In2Al3Sb5 (space group I-4m2) (at 1 GPa) was studied in HSE06, where its lowest optical-branch frequency at the BZ center (negative for an imaginary mode) equals 39.80 cm⁻¹.
TaNbCuNi (space group P4mm) was studied in PET-OMat-S (machine-learned potential), where its lowest optical-branch frequency at the BZ center (negative for an imaginary mode) equals 117.9 cm⁻¹.
MgScNO (space group Pmma) was studied in HSE06, where its lowest optical-branch frequency at the BZ center (negative for an imaginary mode) equals 129.5 cm⁻¹.
Ba2Sr2Ag (space group P4/mmm) was studied in PET-OMat-S (machine-learned potential), where its lowest optical-branch frequency at the BZ center (negative for an imaginary mode) equals 29.63 cm⁻¹.
MgTiCuZn (space group F-43m) (+3% biaxial strain in the (110) plane) was studied in PBEsol, where its lowest optical-branch frequency at the BZ center (negative for an imaginary mode) equals 98.29 cm⁻¹.
Zr2Co2Ag (space group Immm) was studied in EAM (force field) (remark: doubtful: it relaxed to a cell whose proportions differ from the given one's by over 8%), where its lowest optical-branch frequency at the BZ center (negative for an imaginary mode) equals 13.87 cm⁻¹.
Bi2Te2O7 (space group C2/m) (+2% uniaxial strain along [100], other dimensions held) was studied in PBEsol, where its lowest optical-branch frequency at the BZ center (negative for an imaginary mode) equals -63.90 cm⁻¹, its mean electronic dielectric constant ε_∞ equals 5.408 and its direction-averaged n(0) equals 2.326.
GaAsSe4 (space group P-42c) was studied in HSE06+D3, where its lowest optical-branch frequency at the BZ center (negative for an imaginary mode) equals 41.11 cm⁻¹.